DFT results

P21/c-HfO2, ε_xx = ε_yy = 0% referred to the polar phase's (001) plane, this phase's own lowest-energy orientation / LDA (remark: not checked against measurements) / shortest edge length of the pseudo-cubic unit cell: 4.977 Å / median of the three pseudocubic lattice parameters: 5.182 Å / largest pseudocubic lattice parameter: 5.205 Å
uncovered (111) face of copper, F atom (bonded to 2 Cu of the surface) of intact adsorbed IF5, adsorbate coverage of 1.14 per nm² / RPBE ΔSCF on r2SCAN+rVV10 geometries (remark: its lab check passed, but had no case like this; partly dissociated, with a bond stretched by over 18%) / F 1s binding energy (referenced to the Fermi level, calibrated to one measured line): 682.99 eV
third transition state in the aqueous cleavage of the Si-H bond of Si(SiH3)(OH)2-H (a cluster model of silicon) by F⁻, 3 further explicit waters, etchant at 1 mol/L, associative path; at this point: H transfer / ωB97M-V/SMD//B3LYP-D4 / q_IAO(central Si): 1.55 e / IAO charge on the leaving H: -0.63 e
gas-phase reaction Ti(SiH3)(OMe)3 → Ti(SiH3)(OMe)2 + OMe / a collision-limit estimate on ωB97M-V//PBE0-D3(BJ) (remark: not checked against measurements; unsure, as CCSD(T) disagrees) / upper-limit estimate of log10(k_∞ / s⁻¹) at T = 200 °C: -25.0 / upper-limit estimate of log10(k_∞ / s⁻¹) at T = 300 °C: -17.1 / upper-limit estimate of log10(k_∞ / s⁻¹) at T = 400 °C: -11.6
the gas-phase dissociative ionization e⁻ + HfF2Cl2 → HfF2Cl + Cl⁺ + 2 e⁻ / B2GP-PLYP-D3(BJ)//ωB97X-D3(BJ) (remark: not checked against measurements) / thermochemical threshold E_th(0 K): 18.17 eV
amorphous mixed oxide of indium, gallium and zinc in the atomic proportions 1:4:1, O atom (bonded to 2 Ga and 1 Zn; 2.56 Å from the defect) at an O vacancy holding two H (charge 0; as two H on metals; the missing O was bonded to 1 In and 2 Ga; nearest metals Ga at 2.1 Å, Ga at 2.4 Å, In at 2.5 Å, Ga at 2.9 Å and Ga at 3.3 Å) / r2SCAN (remark: such values missed their lab check; a learned potential made the glass) / oxygen-17 quadrupolar coupling C_Q: 4.55 MHz / EFG asymmetry parameter η: 0.04
amorphous mixed oxide of indium, gallium and zinc in the atomic proportions 1:3:6, O atom (bonded to 1 Ga and 2 Zn; 1.92 Å from the defect) at an O vacancy (charge +2; the missing O was bonded to 1 Ga and 3 Zn; nearest metals Zn at 2.1 Å, Zn at 2.4 Å, Ga at 2.5 Å, Ga at 2.9 Å and Zn at 3.2 Å) / HSE06 on r2SCAN geometries (remark: such values missed their lab check; a learned potential made the glass; the structure isn't a minimum in HSE06; includes a lasting rearrangement of the glass) / oxygen-17 quadrupolar coupling C_Q: 5.28 MHz
C3≡Si• dangling bond near the Al2O3/4H-SiC(0001) interface, 0.8 Å into the 4H-SiC from interface 1, the Si face, (0001), of 4H-SiC against Al2O3, total charge 0, reaction: Si• + H2O → Si-OH + H / RPBE (remark: one path at one site in one model; an end point may not be fully relaxed; more than one step, with one saddle converged; not checked against measurements) / E_a,fwd: 0.03 eV
Gd-doped tetragonal (P42/nmc) Hf0.5Zr0.5O2 with Gd on 6.25% of cation sites and compensating vacancies on 1.56% of O sites, in-plane lattice fixed to the polar phase's (001) plane at -2% biaxial strain, most stable orientation of this phase, one Hf15Zr15Gd2O63 special quasirandom structure / PBEsol (remark: the same calculation in r2SCAN+rVV10 missed its lab check) / relative energy (polar Pca2_1 film = 0): 6.2 meV per formula unit
clean TiSi2(001) with the C54 structure, tetrakis(dimethylamido)hafnium adsorbed on a full inhibitor layer of butanal (bound by butanal → C4H7O* + H*; 3.8 per nm²), less one molecule per cell,, 1.57 nm² supercell / rev-vdW-DF2//r2SCAN+rVV10 (remark: not checked against measurements; the inhibitors move aside, over an unknown barrier; the slab has a lower form) / adsorption energy for molecular (undissociated) adsorption, negative if favourable: -0.90 eV
an extra O atom in amorphous Ru70Ta30, mean over cells, most stable site half filled in equilibrium with ideal triplet O2 gas / PBEsol on rescaled r2SCAN geometries (remark: not checked against measurements; a most stable site has a host atom moved to another place, and a lower one may have been missed; a learned potential made the glass) / log10 gas pressure (bar, 25 °C): -82.8 / log10 gas pressure (bar, 100 °C): -64.3 / log10 gas pressure (bar, 400 °C): -31.6
W_6 cluster on the bare (0001) surface of θ-TaN with Ta as the outermost layer, lowest-energy structure found, unreacted with the surface / r2SCAN+rVV10 (remark: this method missed its lab check; a larger cell may hold a lower, longer shape; the program warned about an electronic state; the slab's magnetism may be an artefact) / E_b/n relative to isolated adatoms (positive = attractive): 0.70 eV / single-atom removal energy, referenced to an isolated adatom on the surface: 0.96 eV / energy per atom relative to the bulk metal: 1.17 eV / energy released per atom on forming the adsorbed cluster from free gas-phase atoms (positive if exothermic): 7.18 eV / E_frag (4 + 2 atoms, fragments adsorbed): 0.56 eV / E_frag (3 + 3 atoms, fragments adsorbed): 1.17 eV